First-principles data

Formula, Symmetry, System, Theory, Bulk modulus [GPa]
cubic MgCo6GaC2, "Fm-3m, cubic", -, PET-OMat-S (machine-learned potential), 206
cubic LaMn3O4, "Pm-3n, cubic", -, SevenNet-0 (machine-learned potential), 83
trigonal Al6P3AsSb2, "P3m1, trigonal", -, GGA-PBEsol, 70
tetragonal Sc2Pd3ZnSi4, "P-4m2, tetragonal", on the lattice of Y2Pd3ZnSi4, GGA-PBEsol, 104
Y5Ti3N8, I4/mmm, C2/m order with 58% unlike pairs, SevenNet-0 (machine-learned potential), 180
orthorhombic ordered AlP0.5As0.5, "Pmn2_1, orthorhombic", -, MACE-MPA-0 (machine-learned potential), 87
tetragonal Mg3RuAu2, "P4/mmm, tetragonal", -, r²SCAN, 106
trigonal Ca3STe2, "P-3m1, trigonal", -, AM05, 44
hexagonal TaCuSi, "P6_3/mmc, hexagonal", -, HSE, 201
cubic ZnCu7, "Fm-3m, cubic", -, r²SCAN, 154
cubic strontium molybdate(IV), "Pm-3m, cubic", -, r²SCAN, 201
monoclinic Cr3Te2Se2, "C2/m, monoclinic", -, r²SCAN, 54
monoclinic ordered CaSi0.25Ge0.75, "Cm, monoclinic", -, r²SCAN, 53
Ag3SeH, Pm-3m, -, PET-MAD-S 1.6 (machine-learned potential), 84
tetragonal Ta4Co5, "I4/mmm, tetragonal", -, PET-OMat-S (machine-learned potential), 219
rhombohedral Pb4S3, "R-3m, rhombohedral", -, GGA-PBEsol, 49